At the N12 level, the Zn3Se2Te (100) surface (I-4m2, no. 119) (6.1 Å thick film) (remark: doubtful: it includes the strain energy of another functional's geometry) shows a surface energy of 0.3 J/m².

At the r2SCAN meta-GGA level, the Au2CuSn3 (100) surface (C2/m, no. 12) (13.0 Å thick film) shows a surface energy of 0.8 J/m².

According to GGA-PBEsol, the Ti2RuNi2Al5 (110) surface (P4/mmm, no. 123) (8.2 Å thick film) has a surface energy of 1.9 J/m².

According to mBEEF, the LiCaSn (11-20) surface (P-6m2, no. 187) (9.7 Å thick film) (remark: doubtful: it includes the strain energy of another functional's geometry) has a surface energy of 0.8 J/m².

At the PET-OMAD-S (machine-learned potential) level, the Y5Ru4Ga (110) surface (P4/mmm, no. 123) (9.6 Å thick film) shows a surface energy of 1.4 J/m².

At the GGA-PBEsol level, the Nb2WRuO8 (010) surface (Cmmm, no. 65) (6.9 Å thick film) shows a surface energy of 1.2 J/m².

At the HSE06 hybrid DFT level, the AuSn (001) surface (Pnma, no. 62) (11.1 Å thick film) (remark: doubtful: it includes the strain energy of another functional's geometry) shows a surface energy of 0.6 J/m².

According to PET-OMat-S (machine-learned potential), the CdHg2STe2 (100) surface (Imm2, no. 44) (4.5 Å thick film) has a surface energy of 0.1 J/m².

At the r2SCAN+SOC level, the Pd3Cu7 (100) surface (C2/m, no. 12) (19.3 Å thick film) (remark: doubtful: it includes the strain energy of another functional's geometry) shows a surface energy of 1.8 J/m².

At the GGA-PBEsol level, the BaCeN2 (11-20) surface (P63/mmc, no. 194) (5.5 Å thick film) shows a surface energy of 0.9 J/m².

At the GGA-PBEsol level, the Ti2PBi (11-20) surface (P63/mmc, no. 194) (3.6 Å thick film) shows a surface energy of 1.2 J/m².

According to GGA-PBEsol, a (11-20) slab of Mo2C (dimolybdenum carbide) (R-3m, no. 166) (7.4 Å thick film) has a surface energy of 3.5 J/m².